First-principles data

1. LiTi<sub>3</sub> (#123): WC DOS near E<sub>F</sub> (about ±0.2 eV) 1.206 states/eV per atom, Fermi velocity averaged over the Fermi surface 1.689 10⁵ m/s